Simulation summary

Calculations on Li2TlAsS4 [I-42m] (+0.5% biaxial strain in the (100) plane) with r2SCAN yield a strong-absorption edge at α = 10 × 10⁴ cm⁻¹ of 3.184 eV, a reflectance at 589 nm of 21.42 %, an index of refraction at 589 nm of 2.720, an imaginary part of the refractive index at 589 nm of 0.086, an index of refraction at 193 nm of 2.272 and an imaginary part of the refractive index at 193 nm of 1.929.
Calculations on ordered MgTiIrIn0.5Al0.5 [P-4m2] (biaxial ε∥ = +0.5%, (001) plane) with r2SCAN yield a strong-absorption edge at α = 10 × 10⁴ cm⁻¹ of 1.507 eV, a reflectance at 589 nm of 58.49 %, an index of refraction at 589 nm of 5.517, an imaginary part of the refractive index at 589 nm of 3.269, an index of refraction at 193 nm of 1.574 and an imaginary part of the refractive index at 193 nm of 2.140.
With HSE06+D3(BJ), we obtain for MgAl2HfO6 [P-3m1] a strong-absorption edge at α = 10 × 10⁴ cm⁻¹ of 6.646 eV, a reflectance at 589 nm of 8.008 %, an index of refraction at 589 nm of 1.789, an imaginary part of the refractive index at 589 nm of 0.000, an index of refraction at 193 nm of 2.053 and an imaginary part of the refractive index at 193 nm of 0.119.
With BEEF-vdW, we obtain for PbGe3Te4 [R3m] (2 GPa) a strong-absorption edge at α = 10 × 10⁴ cm⁻¹ of 1.112 eV, a reflectance at 589 nm of 62.02 %, an index of refraction at 589 nm of 5.231, an imaginary part of the refractive index at 589 nm of 4.032, an index of refraction at 193 nm of 0.801 and an imaginary part of the refractive index at 193 nm of 1.585.